DFT results

When Zr3TiF8 in R3m is calculated with HSE06+D3, the density is 4.904 g/cm³, the mean distance to the nearest neighbour is 2.177 Å, the lattice constant a is 6.026 Å, the lattice constant c is 15.29 Å, the mean distance from Ti to its 6 nearest neighbours is 2.150 Å and the mean distance from Zr to its 6 nearest neighbours is 2.214 Å.
We ran rVV10 on S7Sn3TeV in P3m1 and found that its density is 4.470 g/cm³, its mean distance to the nearest neighbour is 2.593 Å, its lattice constant a is 3.700 Å, its lattice constant c is 23.79 Å and its mean distance from the V site to its 3 nearest neighbours is 2.384 Å.
We ran DFT (r2SCAN) on AgAl4Cu3 in Cmmm and found that its density is 6.064 g/cm³, its mean distance to the nearest neighbour is 2.603 Å, its lattice constant a is 6.654 Å, its lattice constant b is 12.18 Å and its lattice constant c is 2.746 Å.
We ran DFT (r2SCAN) on CaCo2Pb2Sc in P-3m1 and found that its density is 8.155 g/cm³, its mean distance to the nearest neighbour is 2.728 Å, its lattice constant a is 4.398 Å, its lattice constant c is 7.504 Å and its mean distance from the Co site to its 7 nearest neighbours is 2.678 Å.
We ran DFT (r2SCAN) on GeMn4Pd4 in I4/mmm (remark: not the ground state) and found that its density is 8.853 g/cm³, its mean distance to the nearest neighbour is 2.709 Å, its lattice constant a is 8.300 Å, its lattice constant c is 3.910 Å and its mean distance from the Mn site to its 12 nearest neighbours is 2.754 Å.
When ZnCdAt4 in I-4 (1 + 1 superlattice) is calculated with DFT (r2SCAN), the density is 6.360 g/cm³, the mean distance to the nearest neighbour is 2.753 Å, the lattice constant a is 6.610 Å, the lattice constant c is 12.16 Å, the mean distance from Zn to its 4 nearest neighbours is 2.722 Å and the mean distance from Cd to its 4 nearest neighbours is 2.908 Å.
When AsCsMg2NaSb in Imm2 is calculated with DFT (r2SCAN), the density is 3.456 g/cm³, the mean distance to the nearest neighbour is 2.997 Å, the lattice constant a is 6.507 Å, the lattice constant b is 6.563 Å, the lattice constant c is 18.05 Å and the mean distance from Sb to its 4 nearest neighbours is 2.917 Å.
When AgAl3Ni2 in Cmmm is calculated with DFT (r2SCAN), the density is 6.452 g/cm³, the mean distance to the nearest neighbour is 2.496 Å, the lattice constant a is 4.233 Å, the lattice constant b is 12.60 Å, the lattice constant c is 2.956 Å and the mean distance from the Ag site to its 14 nearest neighbours is 2.777 Å.